Mo1 Se1 Te1 [R3m, No. 160] was studied in PBE+D3(BJ), where its hole mass (harmonic mean over directions) equals 1.054 m_e, its shear modulus (Hill average) equals 39.36 GPa, its Young's modulus (Hill average) equals 94.59 GPa, its elastic constant C11 equals 159.2 GPa and its elastic constant C12 equals 36.09 GPa.
Within PBE+D3(BJ), Sn2S3Se [P3m1] is found to have a volume of 23.2 Å³ per atom.
Lu1 O4 Ta1 [P-4m2, No. 115] was studied in DFT-PBE (remark: doubtful), where its formation energy equals -3.01 eV per atom.
LaGdCuO4 [I4mm] was studied in DFT-PBE, where its net magnetic moment equals 0.99 μB per atom.